Simulation summary

[r²SCAN] TcW4 (P42/mmc), (111) facet: surface energy per unit area = 3.70 J m-2